Calculated properties

We ran r2SCAN+rVV10 on W3Hf5Si6Ge2 (Pmm2, No. 25) (at the lattice parameters of W3Ti5Si6Ge2) and found that its mean density of states in a window of roughly ±0.4 eV centred on E_F is 0.342 states/eV per atom.